formula; system; method; remark; longitudinal sound speed along c at open circuit [km/s]
wurtzite-structure ZnO with 2.08% cation-site occupancy by germanium and 2.08% charge-compensating metal-site vacancies; fully relaxed Zn46GeO48 supercell, one special quasi-random structure; r2SCAN+rVV10; not checked against measurements; 6.32
wurtzite-structure ZnO with 8.33% cation-site occupancy by indium and 4.17% charge-compensating metal-site vacancies; fully relaxed Zn42In4O48 supercell, one special quasi-random structure; r2SCAN+rVV10; not checked against measurements; 5.81
wurtzite AlN co-doped with Sr (12.5% of cation sites) and Hf (12.5% of cation sites); fully relaxed Al36Sr6Hf6N48 supercell, one special quasi-random structure; HSE06 hybrid DFT; -; 7.68
wz-GaN alloyed with P at an anion fraction of 8.33%; Ga48P4N44 supercell, cell shape and volume relaxed to zero stress; r2SCAN meta-GGA; not checked against measurements; 7.96